First-principles data

[r²SCAN-L] Al2 C1 S1 (P-3m1, #164), element: C: site-averaged σ_iso(¹³C) = 137.7 ppm, site-to-site variation in ¹³C isotropic shielding = 0 ppm